Sr2Mg2Bi3 (C2/m), (10-1) surface; DFT-r2SCAN; adsorption energy of whole N2 in r2SCAN -0.22 eV